Computed values

r2SCAN meta-GGA gives La solute at the Σ5(310)[001] STGB in bcc Mo (0.78 nm² per solute atom) (remark: this method missed its lab check) an E_seg,min (from a bulk Mo substitutional site, negative if bound) of -1.72 eV.